Calculations on tungsten substituting for gallium near the interface of amorphous HfO₂ on amorphous InGa₃Zn₂O₈ (interface 2, depth 0.9 Å into a-InGa₃Zn₂O₈, 4 oxygen neighbors) with DFT-r2SCAN (remark: one site in one model; one charge is only metastable; the glass itself may hold the carrier; includes a wider rearrangement of the stack; not converged with the cell's size) yield an E_t − E_v (+3/+2), a-InGa₃Zn₂O₈ of 2.02 eV. Calculations on In on Al's site near the interface of amorphous Al2O3 on amorphous InGa3Zn2O8 (2.3 Å into the amorphous Al2O3 from interface 2, at a site bonded to 4 O) with DFT-r2SCAN (remark: one site in one model; a metastable level in HSE06; the glass itself may hold the carrier; involves a charge at which the stack's own anions bond to each other; the same calculation in HSE06 missed its lab check) yield an E_t − E_v (+2/+1), a-InGa₃Zn₂O₈ of 0.34 eV.